First-principles data

compound & system & method & remark & log10 of the forward rate constant in s⁻¹ (200 °C) & log10 of the forward rate constant in s⁻¹ (300 °C) & log10 of the forward rate constant in s⁻¹ (400 °C) \\
\hline
reaction Al(iPr-amd)Cl2* → AlCl2* + iPr-amd* on Al-terminated Ni2Al3(10-11) & iPr-amd: N,N'-diisopropylacetamidinate & harmonic transition-state theory on RPBE//rev-vdW-DF2 & the reactant is unbound in this method, so this means little & 8.8 & 9.7 & 10.4 \\